Calculated properties

| Formula | Space group | System | Theory | Remark | Total magnetic moment per atom [μ_B/atom] |
|---|---|---|---|---|---|
| Cr2Rh3Zn | P4/mmm | (101) surface, 11.3 Å film | DFT-PBEsol | doubtful | 0.41 |